Computed values

With MACE-MPA-0 (machine-learned potential), we obtain for Ta4GaC2P (P-6m2) a Voigt–Reuss–Hill shear modulus of 125.6 GPa, a Young's modulus E in the Hill approximation of 318.0 GPa, a c11 of 399.6 GPa, a c12 of 140.8 GPa, a c13 of 167.5 GPa and a c33 of 299.3 GPa.
Calculations on CuHf₂NZr (P4/mmm, tetragonal) with PET-OMat-S (machine-learned potential) yield an incompressibility of 159 GPa.